Task: estimate the PBE result for WTiMo2Te8 (space group Pm, No. 6).
Answer: density of states within about 0.4 eV of the Fermi level 0.434 states/eV per atom

Task: estimate the r2SCAN result for PdNi6Cu2Sn3 (space group P-3m1, No. 164) (at a pressure of 4.5 GPa).
Answer: density of states within about 0.4 eV of the Fermi level 0.524 states/eV per atom

Task: estimate the PBE result for Ta3AlC2 MAX phase.
Answer: density of states within about 0.4 eV of the Fermi level 0.192 states/eV per atom

Task: estimate the PBE+D3(BJ) result for Ga7CCl12 (space group R-3, No. 148).
Answer: density of states within about 0.4 eV of the Fermi level 0.152 states/eV per atom

Q: What does revTPSS give for Hf3Ti2MoN6 (space group Pm, No. 6) ((010) in-plane biaxial strain of -2.4%, no out-of-plane cell relaxation)?
A: The density of states within about 0.4 eV of the Fermi level is 0.360 states/eV per atom.

Task: estimate the PBEsol result for La3Ir8Ag (space group R3m, No. 160) (-0.75% biaxial strain parallel to (0001)).
Answer: density of states within about 0.4 eV of the Fermi level 0.750 states/eV per atom, energy relative to the unstrained cell 2.479 meV/atom and mean in-plane stress, positive in tension -2.828 GPa

Q: What does PBEsol give for W2MoCrC4 (space group Pmm2) (Pmm2 order with 44% unlike pairs)?
A: The density of states within about 0.4 eV of the Fermi level is 0.240 states/eV per atom.

Task: estimate the PBE result for W2CoPtP2 (space group Pmn21) (-1.5% biaxial strain in the (001) plane).
Answer: density of states within about 0.4 eV of the Fermi level 0.627 states/eV per atom, energy relative to the unstrained cell 7.677 meV/atom and mean in-plane stress, positive in tension -5.939 GPa

Q: What does PBE give for MoCo2NiSi8 (space group R3m, No. 160)?
A: The density of states within about 0.4 eV of the Fermi level is 0.332 states/eV per atom.

Task: estimate the rev-vdW-DF2 result for ordered ReSe0.25Te1.75 (space group P3m1, No. 156).
Answer: density of states within about 0.4 eV of the Fermi level 0.829 states/eV per atom

Q: What does PBEsol give for Li13Al5 (space group P-3m1, No. 164)?
A: The density of states within about 0.4 eV of the Fermi level is 0.361 states/eV per atom.

Q: What does PBE+D3(BJ) give for HfTaSi2O8 (space group C2/m, No. 12) (-0.75% biaxial strain parallel to (100)) (remark: doubtful)?
A: The density of states within about 0.4 eV of the Fermi level is 0.085 states/eV per atom.

Task: estimate the LDA result for NbSSe (space group P-6m2, No. 187) (P-6m2 configuration, 35% heteroatomic pairs) (remark: doubtful).
Answer: density of states within about 0.4 eV of the Fermi level 0.695 states/eV per atom

Task: estimate the LDA result for ordered Hf0.25Ti0.75Si2 (space group Amm2, No. 38) (-2% biaxial strain parallel to (100)).
Answer: density of states within about 0.4 eV of the Fermi level 0.268 states/eV per atom

Q: What does r2SCAN give for Hf3Co2Si3 (space group Cmcm, No. 63) (+2% biaxial strain parallel to (001))?
A: The density of states within about 0.4 eV of the Fermi level is 0.676 states/eV per atom.

Task: estimate the r2SCAN result for Ga4Al2N3As3 (space group P3m1, No. 156) (-2% biaxial strain parallel to (0001)).
Answer: density of states within about 0.4 eV of the Fermi level 0.074 states/eV per atom, energy relative to the unstrained cell 8.317 meV/atom and mean in-plane stress, positive in tension -4.153 GPa

Q: What does PBEsol give for W8CoNiSi2 (space group P422, No. 89) (-3% biaxial strain parallel to (001))?
A: The density of states within about 0.4 eV of the Fermi level is 0.570 states/eV per atom, the energy relative to the unstrained cell is 50.38 meV/atom and the mean in-plane stress, positive in tension is -19.38 GPa.

Task: estimate the r2SCAN+rVV10 result for NbW3S8 (space group Pmm2, No. 25).
Answer: density of states within about 0.4 eV of the Fermi level 0.246 states/eV per atom

Q: What does r2SCAN give for YBa2Cu3O7 (space group Pmmm)?
A: The density of states within about 0.4 eV of the Fermi level is 0.246 states/eV per atom.

Q: What does PBEsol give for Hg-1223 (HgBa2Ca2Cu3O8)?
A: The density of states within about 0.4 eV of the Fermi level is 0.153 states/eV per atom.

Task: estimate the PBEsol result for MnVNP (space group Cc, No. 9) ((001) in-plane biaxial strain of +1.6%, no out-of-plane cell relaxation) (remark: doubtful: the average over energy may be far from the value at the Fermi level itself, and can even change the other way).
Answer: density of states within about 0.4 eV of the Fermi level 0.813 states/eV per atom

Q: What does PBE give for ordered Ta1.5Nb1.5CN2 (space group Cm, No. 8) (at a pressure of 5 GPa)?
A: The density of states within about 0.4 eV of the Fermi level is 0.330 states/eV per atom.

Task: estimate the PBEsol result for TiCo6Ge6 (space group P6/mmm, No. 191) (-3.6% biaxial strain parallel to (11-20)).
Answer: density of states within about 0.4 eV of the Fermi level 0.735 states/eV per atom and mean in-plane stress, positive in tension -17.91 GPa

Task: estimate the rVV10 result for Sn4SSe4Te3 (space group Pm) (on the lattice of Mo4SSe4Te3).
Answer: density of states within about 0.4 eV of the Fermi level 0.365 states/eV per atom

Task: estimate the PBE result for Ag3Co3Sn2 (space group R3m) (spins alternating (10-10) planes).
Answer: density of states within about 0.4 eV of the Fermi level 0.835 states/eV per atom, largest spin moment on one atom 1.392 μB and energy relative to the ferromagnetic start -0.55 meV per Co atom

Q: What does PBEsol give for MoRuN2 (space group Cmc21, No. 36) (-1% biaxial strain parallel to (001))?
A: The density of states within about 0.4 eV of the Fermi level is 0.560 states/eV per atom.

Q: What does PBE give for lithium (space group Im-3m, No. 229) (initial structure: BCC)?
A: The density of states within about 0.4 eV of the Fermi level is 0.480 states/eV per atom.

Q: What does r2SCAN give for Zr3TaSi8 (space group C222)?
A: The density of states within about 0.4 eV of the Fermi level is 0.232 states/eV per atom.

Q: What does LDA give for AlSb2PTe5 (space group P-3m1, No. 164) (P-3m1 configuration, 33% heteroatomic pairs)?
A: The density of states within about 0.4 eV of the Fermi level is 0.385 states/eV per atom.

Q: What does PBE give for Ti3Co2Ni2Si5 (space group Pmm2, No. 25) ((001) in-plane biaxial strain of +3%, no out-of-plane cell relaxation)?
A: The density of states within about 0.4 eV of the Fermi level is 0.450 states/eV per atom, the energy relative to the unstrained cell is 26.88 meV/atom and the mean in-plane stress, positive in tension is 9.396 GPa.

Q: What does PBE give for Pb3C2Ge (space group C2221, No. 20)?
A: The density of states within about 0.4 eV of the Fermi level is 0.174 states/eV per atom.

Q: What does PBE give for Co2PAs2Cl (space group P21, No. 4) (applied [001]–[010] shear of +2.4%) (remark: doubtful: the average over energy may be far from the value at the Fermi level itself, and can even change the other way)?
A: The density of states within about 0.4 eV of the Fermi level is 0.341 states/eV per atom.